Q: What does HSE06+D3(BJ) give for trigonal Te2Se (P-3m1, #164)?
A: The average Fermi velocity is 6.376 10⁵ m/s.

Q: What does DFT (r2SCAN) give for CuAg3 (Pm-3m)?
A: The average Fermi velocity is 10.47 10⁵ m/s.

Task: estimate the DFT-LDA result for tetragonal Nb2MoRu (P4/mmm, #123) (remark: doubtful).
Answer: average Fermi velocity 3.721 10⁵ m/s

Task: estimate the DFT (PBEsol) result for tetragonal ZrInAl2 (P4/mmm, #123) (remark: doubtful).
Answer: average Fermi velocity 6.156 10⁵ m/s